The reaction Al(NH3)* + 3 F* → AlF3(NH3)(g) at the added Al atom (originally bonded to 5 F) on α-AlF3(01-12) with one added AlF3 unit (1.92 nm² cell) was studied in r2SCAN+rVV10 (remark: not checked against measurements; a state may be metastable), where its etch product desorption energy equals 2.77 eV. The reaction Hf* + 4 Cl* → Hf vacancy + HfCl4(g) at a top Hf atom (originally bonded to 4 O and 3 Cl) on chlorinated monoclinic HfO₂(1̄11) surface at a Cl coverage of 9.2 nm⁻² (1.31 nm² cell) was studied in r2SCAN+rVV10 (remark: not checked against measurements; includes the strain of a crowded layer; may include a rearrangement of the surface), where its etch product desorption energy equals 1.51 eV. The reaction Al(acnac)3* + 3 H* (on O) → Al vacancy holding 3 H + Al(acnac)3(g) (acnac = 4-iminopent-2-en-2-olate) at a top Al atom (originally bonded to 3 O) on pristine α-Al₂O₃(0001) (1.37 nm² cell) was studied in rev-vdW-DF2//r2SCAN+rVV10 (remark: not checked against measurements; a state may be metastable; crowded by its periodic images), where its etch product desorption energy equals 4.73 eV. Within ωB97M-V//r2SCAN+rVV10, the reaction HfBr3* + F* → Hf vacancy + HfFBr3(g) at a top Hf atom (originally bonded to 6 F) on (100) HfF₄ (1.52 nm² cell) (remark: not checked against measurements; a state may be metastable) is found to have an etch product desorption energy of 3.05 eV.